DFT results

At the HSE12 level, CuInSn (space group F-43m) shows a calculated bandgap energy of 0.00 eV.